cubic InP in #216, Ru_In, charge +1, atom: In with 4 P at 2.55 to 2.63 Å, 4.1 Å from the defect; r²SCAN; ground-state q_Bader(In) 0.81 e; shift in the QTAIM atomic charge of In from its value in the defect-free crystal -0.01 e
Au in #225, In solute atom at an Au lattice site, coherent TB on (111),; r²SCAN (VASP); Bader charge on In at the site closest to the fault plane 1.0 e; distance from In on the site closest to the fault plane to its nearest Au neighbor 2.927 Å; In off-site displacement (site nearest the fault plane) 0.00 Å; QTAIM charge of In at a site remote from the fault 1.0 e; shortest In–Au bond length far from the fault 2.925 Å; In off-site displacement (far from the fault plane) 0.00 Å
c-In2O3, (Al_In + Zn_In) complex, charge state -1, on the In site with 6 O neighbors at 2.18 Å and the In site with 6 O neighbors at 2.13–2.23 Å; r²SCAN; mean Bader charge per atom for 2 In atoms lying 2.8 Å from the defect center 1.92 e; q_Bader(O) for one atom 3.1 Å from the defect center -1.28 e; q_Bader(O) for one atom 3.4 Å from the defect center -1.37 e; q_Bader(O) for one atom 3.5 Å from the defect center -1.37 e; q_Bader(O) for one atom 3.6 Å from the defect center -1.28 e; mean Bader charge per atom for 2 In atoms lying 4.4 Å from the defect center 1.92 e
TiC (titanium carbide) in #225, In_i migration; r²SCAN; net Bader charge of the In atom in the transition state 0.78 e; In magnetic moment at the saddle point 0 Bohr magnetons; transition-state relaxation volume 29.9 Å3; minimum In-C distance at the transition state 1.95 Å; minimum In-Ti distance at the transition state 2.24 Å
TiAlN2 (titanium aluminum nitride) in #141, In_Al, chemically ordered alloy; r²SCAN; net Bader charge of indium 1.72 e; local magnetic moment on In 0 Bohr magnetons; relaxation volume ΔV_rel 9.1 Å3; shortest indium-nitrogen distance 2.12 Å
CoSi2 (cobalt silicide) in #225, In_i migration; r²SCAN; net Bader charge of the In atom in the transition state 0.34 e; In magnetic moment at the saddle point 0 Bohr magnetons; transition-state relaxation volume 26.2 Å3; minimum In-Si distance at the transition state 2.53 Å; minimum In-Co distance at the transition state 2.63 Å
Ni2Al3 in P-3m1, In on Al's site, the lowest of the inequivalent sites; r²SCAN; net Bader charge of indium 0.02 e; local magnetic moment on In 0 Bohr magnetons; relaxation volume ΔV_rel 6.7 Å3; shortest indium-nickel distance 2.49 Å; shortest indium-aluminum distance 2.77 Å